Computed values

HSE gives IrCo<sub>2</sub>Ni<sub>2</sub>Si<sub>10</sub> (iridium cobalt nickel silicide) in R3m, No. 160 (P = 3 GPa) a cell volume per atom of 12.9 Å3/atom.